Calculated properties

crystal & symmetry & theory & result & measured \\
\hline
CuZnTeI & I2$_{1}$2$_{1}$2$_{1}$, #24 & HSE06 & magnetic moment 0.00 μB/atom & - \\
ZrCu$_{2}$P$_{2}$ & P$\bar{3}$m1, #164 & r2SCAN & formation energy -0.78 eV/atom & - \\
α-LiBO$_{2}$ & - & r2SCAN & density 2.24 g/cm³; energy above competing phases 16 meV/atom; cohesive energy 5.91 eV/atom & density = 2.223 g/cm³ (298 K) \\
Sr$_{2}$GaGeP & P2$_{1}$/m, #11 & r2SCAN, of the electrons alone, at long wavelengths & birefringence 1.301; refractive index 3.664 & - \\
ZrBi & Pm$\bar{3}$m, #221 & r2SCAN+rVV10, from the optical spectrum & plasma energy of the free electrons 5.44 eV & - \\
Y$_{5}$In$_{2}$As & Amm2, #38 & r2SCAN & formation energy -0.78 eV/atom & - \\
Sr$_{2}$Pr$_{5}$Pt$_{7}$ & Cmcm, #63 & r2SCAN+rVV10 & spin polarisation of the current, negative for the minority spin 0.0 %; root-mean-square Fermi velocity 4.53 10⁵ m/s; lowest plasma frequency of any direction 2.15 eV; resistivity times mean free path 17.0 10⁻¹⁶ Ω m²; resistivity times mean free path, along the best axis 12.4 10⁻¹⁶ Ω m²; resistivity times mean free path, along the worst axis 50.6 10⁻¹⁶ Ω m² & - \\
Cs$_{3}$InGa$_{2}$S$_{6}$ & C2/c, #15 & HSE06 & computed band gap 4.03 eV & - \\
AgC$_{2}$O$_{2}$ & C2/m, #12 & DD-r2SCANH with spin-orbit coupling & excess of the least direct gap over the band gap by DD-r2SCANH 0.28 eV & - \\
YB$_{2}$C & P4$_{2}$/mbc, #135 & r2SCAN+rVV10, from the optical spectrum & plasma energy of the free electrons 2.20 eV & - \\
alpha-MnAs & - & PBE & formation energy -0.21 eV/atom & formation enthalpy = -57.3 kJ/mol (kaneite, single crystal, 298.15 K) \\
MAX-phase Ti$_{2}$GaN & - & PBEsol & resistivity at 300 K 20.5 μΩ cm & - \\
NaYGeO4 & Pnma & HSE06 & computed band gap 5.54 eV & - \\
LaPS & Pnma, #62 & HSE06 & computed band gap 0.74 eV & - \\
Ca3La2Pd2 & C2/c & r2SCAN & volume 31.2 Å³/atom & - \\
BaSnS2 & P21/c & r2SCAN+rVV10 & density 4.55 g/cm³; energy above competing phases 36 meV/atom; cohesive energy 4.46 eV/atom & density = 4.6298 g/cm³ (monoclinic, from X-ray cell) \\